First-principles data

| crystal | space group | case | theory | remark | result |
|---|---|---|---|---|---|
| Ge4SSeTe2 | Pm | - | PET-OMat-S (machine-learned potential) | doubtful: it includes the strain energy of another functional's geometry | E$_{f}$ -0.1 eV atom⁻¹ |
| (110)-oriented CuFe surface | P4/mmm, no. 123 | 5.2 Å film | RPBE | - | work function φ 4.3 eV |
| CuNa$_{4}$KSb$_{2}$ | R$\bar{3}$m, no. 166 | - | SevenNet-0 (machine-learned potential) | - | ΔE$_{mix}$ vs. R$\bar{3}$m K$_{5}$CuSb$_{2}$ and R$\bar{3}$m Na$_{5}$CuSb$_{2}$ -13.15 meV atom⁻¹ |
| (010)-oriented MoW$_{3}$ surface | Cmmm, no. 65 | 4.4 Å film | PBE | doubtful: it includes the strain energy of another functional's geometry | surface energy per unit area 3.1 J/m² |
| Ni$_{2}$Pd | P$\bar{3}$m1, no. 164 | - | PET-OMat-S (machine-learned potential) | - | polycrystalline shear modulus in the Voigt-Reuss-Hill approximation 76.72 GPa; VRH Young's modulus 202.4 GPa; elastic stiffness coefficient c$_{11}$ 302.9 GPa; elastic stiffness coefficient c$_{12}$ 139.3 GPa; elastic stiffness coefficient c$_{13}$ 115.8 GPa; elastic stiffness coefficient c$_{33}$ 332.8 GPa |
| (110)-oriented TaTe$_{4}$ surface | P4/mcc, no. 124 | 13.8 Å film | r²SCAN | - | work function φ 4.0 eV |
| (100)-oriented SnMg$_{2}$SiN$_{4}$ surface | I$\bar{4}$, no. 82 | 11.8 Å film | HSE06 | - | calculated electronic band gap 0.6 eV |
| W$_{2}$S$_{2}$SeTe | P3m1, no. 156 | substitutional Mo on the W site (MoW) (next to 3 S and 3 Te), 1 in 8 | PET-OMat-S+D3(BJ) (machine-learned potential) | - | energy of substitution -0.4 eV |
| WMoS4 | Cm | sheet, 2 layers | HSE06@PBE | doubtful | ionization potential (IP) 5.6 eV |
| (100)-oriented AlIn$_{2}$P$_{2}$Sb surface | Imm2, no. 44 | 10.5 Å film | PBE | - | surface energy per unit area 0.5 J/m² |
| Tl3SbS3 | R3m | neutral Sb-on-S antisite, 28-atom cell, from the pure elements | PET-OMat-S (machine-learned potential) | - | E$_{form}$ 1.7 eV |
| AgScCs$_{2}$Cl$_{6}$ | Fm$\bar{3}$m, no. 225 | neutral Cl vacancy defect (VCl), 30-atom cell | PBEsol | - | avg. 1NN radial relaxation around the defect (+ outward, − inward) -0.640 Å; largest displacement of a host atom 1.287 Å |
| (111)-oriented Au surface | - | 21.2 Å film | r²SCAN+D3(BJ) | - | average DOS within approximately ±0.2 eV of the Fermi level 0.278 states/eV per atom |
| Hf4S2Se3Te3 | P3m1 | neutral Te-on-Se antisite (site 2 of 3), 36-atom cell, from the pure elements | PBE+D3(BJ) | - | E$_{form}$ 0.9 eV |
| MoIrO$_{5}$ | Amm2, no. 38 | - | PBE | - | bulk elastic modulus 198 GPa |
| InGaSSe | R3m | sheet, 2 layers | PBE+D3(BJ) | - | CBM depth below vacuum 4.7 eV |